Calculated properties

crystal	space group	system	theory	volume per atom [Å3/atom]
MgZnSiAl2	I4mm	+3% uniaxial strain along [110]	r2SCAN+D4	17.6